InGaZnO$_4$ in the amorphous phase, O vacancy (charge +1; the missing O was bonded to 2 Ga and 1 Zn; nearest metals Ga at 1.7 Å, Ga at 1.8 Å, Zn at 2.0 Å, In at 3.7 Å and Zn at 3.8 Å)
functional: HSE06 on r2SCAN geometries
remark: not checked against measurements; a learned potential made the glass; this form is never the stable one in HSE06
standard deviation of the whole ESR pattern from In, Ga and H hyperfine splittings: 60.1 mT
standard deviation of the whole ESR pattern from In, Ga and H hyperfine splittings (without the nucleus that adds most): 40.3 mT
participation ratio of the spin (as a share of a cell of about 170 atoms): 0.047